{"compound": "Ti4O5", "space_group": "I4/m", "system": "+2% uniaxial strain along [001]", "method": "PBEsol+DMFT", "theoretical E_gap [eV]": 0.0}